Calculated properties

the aqueous conversion of [Ba(C4H5O6)(H2O)8]⁺ (tricapped trigonal prismatic, singlet, ligand bound by 1 carboxyl O, protonated at alcohol O ×2 and carboxyl O) to [Ba(C4H5O6)(H2O)6]⁺ (tricapped trigonal prismatic, singlet, ligand bound by 2 alcohol OH and 1 carboxyl O, protonated at carboxyl O and coordinated alcohol O ×2), balanced by liquid water; ligand, in any protonation state: L-tartrate
functional: ωB97M-V/SMD//B3LYP-D4 with no outer waters
remark: not checked against measurements
change in standard Gibbs free energy at 25 °C: 6.3 kJ/mol

aqueous conversion of [Co(C2H5O7P2)(H2O)3] (octahedral, quintet, ligand bound by 1 alcohol O and 2 phosphoryl O, protonated at phosphoryl O ×2) to [Co(C2H5O7P2)(H2O)3] (octahedral, singlet, ligand bound by 1 alcohol O and 2 phosphoryl O, protonated at phosphoryl O ×2), ligand, in any protonation state: 1-hydroxyethane-1,1-diphosphonate
functional: PBE0-D3(BJ)/SMD//B3LYP-D4 with no outer waters
remark: not checked against measurements; a ligand is largely a radical, so the oxidation state is only formal
change in standard Gibbs free energy at 25 °C: 38.0 kJ/mol

the aqueous conversion of [Mn(C2H3O2)(OH)(H2O)4] (distorted octahedral, sextet, ligand bound by 1 carboxyl O) to [Mn(C2H3O2)(OH)(H2O)2] (trigonal bipyramidal, sextet, ligand bound by 2 carboxyl O), balanced by liquid water; ligand, in any protonation state: acetate
functional: PBE0-D3(BJ)/SMD//B3LYP-D4 with no outer waters
remark: not checked against measurements
change in standard Gibbs free energy at 25 °C: -10.9 kJ/mol

aqueous conversion of [AgBr(H2O)2] (distorted T-shaped, singlet) to [AgBr(H2O)] (linear, singlet), mass-balanced with liquid-phase water
functional: ωB97M-V/SMD//B3LYP-D4 with no outer waters
remark: not checked against measurements
change in standard Gibbs free energy at 25 °C: -3.3 kJ/mol

aqueous conversion of [GaF3(OH)(H2O)2]⁻ (octahedral, singlet) to [GaF3(OH)]⁻ (tetrahedral, singlet), mass-balanced with liquid-phase water
functional: ωB97M-V/SMD//B3LYP-D4 with 12 explicit outer waters and a learned potential's vibrations
remark: not checked against measurements; unsure by about 10 kJ/mol
change in standard Gibbs free energy at 25 °C: 30.0 kJ/mol

the aqueous conversion of [Ca(C2H4NO2)(OH)(H2O)5] (capped trigonal prismatic, singlet, ligand bound by 1 carboxyl O) to [Ca(C2H4NO2)(OH)(H2O)4] (octahedral, singlet, ligand bound by 1 carboxyl O), balanced by liquid water; ligand, in any protonation state: glycinate
functional: ωB97M-V/SMD//B3LYP-D4 with no outer waters
remark: not checked against measurements
change in standard Gibbs free energy at 25 °C: 7.0 kJ/mol

the aqueous conversion of [Nb(C6H4O2)(C6H5O2)(OH)2(H2O)] (distorted octahedral, singlet, ligand bound by 3 phenolic O, protonated at phenolic O) to [NbO(C6H5O2)2(OH)(H2O)] (octahedral, singlet, ligand bound by 2 phenolic O and 1 phenolic OH, protonated at coordinated phenolic O and phenolic O), balanced by liquid water; ligand, in any protonation state: catecholate
functional: ωB97M-V/SMD//B3LYP-D4 with no outer waters
remark: not checked against measurements
change in standard Gibbs free energy at 25 °C: 6.6 kJ/mol

aqueous conversion of [MoO(C6H5O7)(H2O)2] (distorted octahedral, doublet, ligand bound by 1 alcohol O and 2 carboxyl O, protonated at carboxyl O) to [MoO(C6H6O7)(OH)(H2O)] (octahedral, doublet, ligand bound by 1 alcohol OH and 2 carboxyl O, protonated at carboxyl O and coordinated alcohol O), balanced by liquid water; ligand, in any protonation state: citrate
functional: LC-ωPBE-D3(BJ)/SMD//B3LYP-D4 with no outer waters
remark: not checked against measurements
change in standard Gibbs free energy at 25 °C: -2.8 kJ/mol